Calculated properties

HISS gives Hf2Mn3Ge (P63/mmc) a density of states within about 0.4 eV of the Fermi level of 0.412 states/eV per atom, a spin polarisation near the Fermi level of -26.87 % and a largest spin moment on one atom of 3.546 μB. hybrid DFT (HSE06) gives a neutral lutetium antisite on the yttrium site in monoclinic LuYLa2O6 (P21/c) (40-atom cell, μi = μi(pure element)) a defect formation energy of 0.01 eV.